Compound	Case	Theory	Remark	Result
reaction Si$_2$H$_6$* → 2 SiH$_3$* on Si-terminated NbSi$_2$(10-12) precovered with 5.2 I per nm²	A = 1.53 nm²	harmonic transition-state theory on r2SCAN+rVV10//rev-vdW-DF2	the same calculation in rev-vdW-DF2 missed its lab check on clean surfaces' barriers; the layer rearranges into a higher form than its reference, and a lower one may exist; an adsorbed state may be short-lived; no saddle, and the path may rise further	lg(k$_{rev}$/s⁻¹) at 300 °C, site-normalised, unit coverages -11.2
Zn(C$_2$H$_5$)$_2$(ads) → Zn(C$_2$H$_5$)(ads) + C$_2$H$_5$(ads) on Co(0001)	-	harmonic transition-state theory on r2SCAN+rVV10//rev-vdW-DF2	the same calculation in rev-vdW-DF2 missed its lab check on barriers; it probably has a faster way to split; no saddle, as the path falls straight to the products; a reactant or product has no intact minimum	lg(k$_{rev}$/s⁻¹) at 300 °C, site-normalised, unit coverages 1.1
reaction SiH3CH3* → CH3* + SiH3* on Co/Si-terminated CoSi(100) precovered with 6.8 CH3 per nm²	A = 1.17 nm²	harmonic transition-state theory on RPBE//rev-vdW-DF2	the layer rearranges into a higher form than its reference, and a lower one may exist	lg(k$_{rev}$/s⁻¹) at 300 °C, site-normalised, unit coverages 4.8; log₁₀ of the reaction probability per gas-surface collision at 300 °C, without blocking by the layer -25.8
the reaction Ru(acac)3* + O* → Ru(acac)2* + CH3C(O)2CHC(CH3)O* on Ru(10-11)	acac: acetylacetonate	harmonic transition-state theory on r2SCAN+rVV10//rev-vdW-DF2	the same calculation in rev-vdW-DF2 missed its lab check on barriers; the saddle is only one stage's, and another may be higher; the barrier may be far too high, as the path may not begin at the reactant's lowest pose; DFT didn't follow the whole path	lg(k$_{rev}$/s⁻¹) at 300 °C, site-normalised, unit coverages -2.9
hydrogen transfer to the surface (Si$_2$H$_6$* → SiH$_3$SiH$_2$* + H*) on Si-terminated C54-TiSi$_2$(111) with an initial I adatom density of 5.9 nm⁻²	A = 1.36 nm²	harmonic transition-state theory on optB88-vdW//rev-vdW-DF2	the same calculation in rev-vdW-DF2 missed its lab check on clean surfaces' barriers; the surface itself rearranges; the layer rearranges into a higher form than its reference, and a lower one may exist; the layer has a lower arrangement that the search missed	lg(k$_{rev}$/s⁻¹) at 300 °C, site-normalised, unit coverages 6.8
reaction Al(MeCp)I* → Al(MeCp)* + I* on Al-terminated D023-ZrAl3(110)	-	harmonic transition-state theory on optB88-vdW//rev-vdW-DF2	the same calculation in rev-vdW-DF2 missed its lab check on barriers; no saddle was found on the path	lg(k$_{rev}$/s⁻¹) at 300 °C, site-normalised, unit coverages 12.0
reaction Rh(Cp)* → Rh(cyclo[CCHCHCHCH])* + H* on Rh(100)	-	harmonic transition-state theory on RPBE//rev-vdW-DF2	an adsorbate's ring lies on the surface, and has nearly left its metal	lg(k$_{rev}$/s⁻¹) at 300 °C, site-normalised, unit coverages 5.4
dissociation of SiHBr$_3$* into SiHBr$_2$* and Br* on Si-terminated hexagonal MoSi$_2$(10-11)	-	harmonic transition-state theory on RPBE//rev-vdW-DF2	the surface itself rearranges; a bond is so stretched that an adsorbate may be little more than its pieces; the saddle is mainly another motion than the bond's breaking; further bonds break past the saddle	lg(k$_{rev}$/s⁻¹) at 300 °C, site-normalised, unit coverages 3.1
the reaction Si3H8* → SiH3SiH2* + SiH3* on Ni/Si-terminated NiSi(111) precovered with 0.6 iPr-dad per nm²	1.54 nm² cell, iPr-dad: 1,4-diisopropyl-1,4-diazabutadiene	harmonic transition-state theory on optB88-vdW//rev-vdW-DF2	the same calculation in rev-vdW-DF2 missed its lab check on clean surfaces' barriers; a lower path, on which other bonds change too, may exist	lg(k$_{rev}$/s⁻¹) at 300 °C, site-normalised, unit coverages -7.6; log₁₀ of the reaction probability per gas-surface collision at 300 °C, without blocking by the layer -5.3
reaction Ir(MeCp)(chd)* + O* → Ir(MeCp)* + cyclo[CH(O)CHCH2CH2CHCH]* on Ir(100)	chd: 1,3-cyclohexadiene	harmonic transition-state theory on rev-vdW-DF2	this method missed its lab check on barriers; the path may rise further; the barrier may be far too high, as the path may not begin at the reactant's lowest pose; only an estimate, as no saddle converged	lg(k$_{rev}$/s⁻¹) at 300 °C, site-normalised, unit coverages -5.8
the reaction W((CH3)3CN)* → W(CH3C(CH2)(CH3)N)* + H* on W(110)	-	harmonic transition-state theory on RPBE//rev-vdW-DF2	the barrier may be too low, as DFT didn't follow the whole path	lg(k$_{rev}$/s⁻¹) at 300 °C, site-normalised, unit coverages 4.6
dissociation step *CH$_2$C → *CH$_2$ + *C on the (110) facet of CoAl terminated by both Al and Co	-	harmonic transition-state theory on rev-vdW-DF2	this method missed its lab check on barriers	lg(k$_{rev}$/s⁻¹) at 300 °C, site-normalised, unit coverages -0.2
H loss from adsorbed SiH$_4$ to give SiH$_3$* and H* on Mo(110) after preadsorption of 2.3 C5H5 per nm²	A = 1.75 nm²	harmonic transition-state theory on r2SCAN+rVV10//rev-vdW-DF2	the same calculation in rev-vdW-DF2 missed its lab check on clean surfaces' barriers	lg(k$_{rev}$/s⁻¹) at 300 °C, site-normalised, unit coverages 8.7; log₁₀ of the reaction probability per gas-surface collision at 300 °C, without blocking by the layer 0.0
reaction SiH3CH3* → CH3* + SiH3* on Si-terminated PtSi(011) (axes b < a < c) precovered with 4.4 PF3 per nm²	A = 1.58 nm²	harmonic transition-state theory on RPBE//rev-vdW-DF2	the layer rearranges into a lower form than its reference; an adsorbed state may be short-lived; counts from the reactant's rearranged layer; the search may have missed a lower arrangement of the layer	lg(k$_{rev}$/s⁻¹) at 300 °C, site-normalised, unit coverages -7.2
the reaction Si2H6* → 2 SiH3* on Si-terminated IrSi(011) (axes b < a < c) precovered with 5.1 F per nm²	1.57 nm² cell	harmonic transition-state theory on r2SCAN+rVV10//rev-vdW-DF2	the same calculation in rev-vdW-DF2 missed its lab check on clean surfaces' barriers; only an estimate, as no saddle converged; further bonds break past the saddle	lg(k$_{rev}$/s⁻¹) at 300 °C, site-normalised, unit coverages -17.0
reaction PtO(MeCp)* → PtO* + (MeCp)* on Pt(111)	-	harmonic transition-state theory on r2SCAN+rVV10//rev-vdW-DF2	the same calculation in rev-vdW-DF2 missed its lab check on barriers; may include the slab's own magnetism; the barrier may be far too high, as the path may not begin at the reactant's lowest pose	lg(k$_{rev}$/s⁻¹) at 300 °C, site-normalised, unit coverages 5.1
breakdown of SiFN(CH$_3$)$_2$ already adsorbed on Co/Si-terminated CoSi$_2$(110) into N(CH$_3$)$_2$* and SiF*	-	harmonic transition-state theory on RPBE//rev-vdW-DF2	-	lg(k$_{rev}$/s⁻¹) at 300 °C, site-normalised, unit coverages 4.9
reaction WOF4* + Si* → WOF3* + SiF* on Si-terminated tetragonal WSi2(112) precovered with 12.9 O per nm²	A = 1.24 nm²	harmonic transition-state theory on rev-vdW-DF2	this method missed its lab check on clean surfaces' barriers; the surface itself rearranges; the layer rearranges into a higher form than its reference, and a lower one may exist; the barrier may be too high, as the path starts above the reactants' lowest state; may include a further rebuilding of the surface	lg(k$_{rev}$/s⁻¹) at 300 °C, site-normalised, unit coverages -11.0
reaction TaH3(cyclo[CCHCHCHCH])(Cp)* → TaH3(Cp)* + cyclo[CCHCHCHCH]* on N-terminated ε-TaN(10-11)	-	harmonic transition-state theory on RPBE//rev-vdW-DF2	the saddle has no imaginary mode on a rigid slab; the barrier may be too low, as DFT didn't follow the whole path	lg(k$_{rev}$/s⁻¹) at 300 °C, site-normalised, unit coverages 0.5
the reaction SiH2I2* → SiHI2* + H* on Si-terminated Mo3Si(110) precovered with 8.9 Cl per nm²	1.35 nm² cell	harmonic transition-state theory on r2SCAN+rVV10//rev-vdW-DF2	the same calculation in rev-vdW-DF2 missed its lab check on clean surfaces' barriers; the surface itself rearranges; the barrier may be too high, as the path starts above the reactants' lowest state; the layer rearranges into a higher form than its reference, and a lower one may exist	lg(k$_{rev}$/s⁻¹) at 300 °C, site-normalised, unit coverages -4.3
breakdown of CH$_2$CC already adsorbed on Si/Ti-terminated Ti$_5$Si$_3$(0001) into CH$_2$* and C2*	-	harmonic transition-state theory on RPBE//rev-vdW-DF2	the program warned about an electronic state; an adsorbed atom has sunk below the surface	lg(k$_{rev}$/s⁻¹) at 300 °C, site-normalised, unit coverages -8.0
reaction Al(EtCp)(CH3)* → Al(CH3)* + (EtCp)* on Al/Ru-terminated RuAl(110)	-	harmonic transition-state theory on RPBE//rev-vdW-DF2	-	lg(k$_{rev}$/s⁻¹) at 300 °C, site-normalised, unit coverages 6.7
SiH$_2$Cl$_2$* dissociating into SiH$_2$Cl* and Cl* on Ru/Si-terminated RuSi (CsCl type) (110) precovered with 3.1 PF$_3$ per square nanometre	A = 0.97 nm²	harmonic transition-state theory on optB88-vdW//rev-vdW-DF2	the same calculation in rev-vdW-DF2 missed its lab check on clean surfaces' barriers; the barrier may be too high, as the path starts above the reactants' lowest state	lg(k$_{rev}$/s⁻¹) at 300 °C, site-normalised, unit coverages 6.1; log₁₀ of the reaction probability per gas-surface collision at 300 °C, without blocking by the layer -1.6
CH$_2$N(ads) → CH$_2$(ads) + N(ads) on Al/Cu-terminated η2-CuAl(001) in the b < c < a axis setting	-	harmonic transition-state theory on rev-vdW-DF2	this method missed its lab check on barriers; a structure isn't fully relaxed; a lower minimum than the products' lies just after the saddle	lg(k$_{rev}$/s⁻¹) at 300 °C, site-normalised, unit coverages -2.4